PBEsol gives titanium replacing Hf at the (011) twin boundary in monoclinic HfO2 (charge state q = 0, one solute per 1.13 nm² of boundary) (remark: not checked against measurements) an energy of the solute at its most stable segregation site minus that on a substitutional site in bulk HfO2 of -0.36 eV.
HSE06 gives Mg on Si's site next to interstitial F in 4H-SiC [P63mc] (4H polytype, charge +1, spin 1, on the quasi-cubic site of Si, about Cs symmetry, nucleus: C with 3 Si at 1.85 to 1.87 Å and 1 Mg at 2.12 Å, with the most spin, mean of 2 alike) an A(¹³C) principal value (smallest in magnitude) of -0.58 MHz, an intermediate-magnitude principal value of the ¹³C hyperfine tensor of -0.95 MHz, an A(¹³C) principal value (largest in magnitude) of 78.6 MHz and a core-polarization contribution to the ¹³C isotropic hyperfine coupling constant of -30.7 MHz.
HSE06 ΔSCF on r2SCAN+rVV10 geometries gives a C atom (in C4H8O; bonded to 3 H and C) of reacted butanal (turned into C4H9O2 (with OH from the slab, on Ti)) on hydroxylated (001) surface of anatase TiO2 with 4.7 terminal OH groups per nm² (0.78 nm⁻² coverage) (remark: not checked against measurements; the real surface's full reconstruction is left out; other products may be lower) a core-level C 1s binding-energy shift (relative to C bonded to 3 H and C in gaseous butanal) of -0.79 eV.
HSE06-D3(BJ)//r2SCAN+rVV10 gives the reaction O-H* + O-Zr(OH)3* → (O)2Zr(OH)2* + H2O (condensation; following O-H* + ZrCl4 → O-ZrCl3* + HCl and then O-ZrCl3* + H2O → O-ZrCl2(OH)* + HCl and then O-ZrCl2(OH)* + H2O → O-ZrCl(OH)2* + HCl and then O-ZrCl(OH)2* + H2O → O-Zr(OH)3* + HCl; the grafted Zr is bonded to one O and one OH of the surface) on a-SiO2 slab with a surface OH concentration of 4.1 per nm² (periodic cell with a 1.45 nm² cross section) (remark: not checked against measurements; may be largely strain; one patch of a glass that a learned potential made) a ΔE_rxn (to separated products) of 0.46 eV, a ΔEr to the adsorbed state, before desorption of 0.03 eV and an energy required to desorb the gaseous product of 0.43 eV.